DFT results

Calculations on a Bi_Se center in NiCrSe2 (space group P-3m1) (1 in 18) with r²SCAN (remark: doubtful: it includes the strain energy of another functional's geometry) yield a substitution energy of 2.36 eV.
Calculations on a Hf_In center (site 2 of 2) in Al2InP3 (space group Cm) (1 in 6) with PBEsol (remark: doubtful) yield a substitution energy of 0.35 eV.
With r2SCAN+SOC, we obtain for a B_C center (site 2 of 3) in Mo6C5 (space group C2/m) (1 in 15) (remark: doubtful: it includes the strain energy of another functional's geometry) a substitution energy of -0.64 eV.
Calculations on a W_Ti center in C54-TiSi2 (1 in 12) with MACE-MPA-0 (machine-learned potential) yield a substitution energy of 0.48 eV.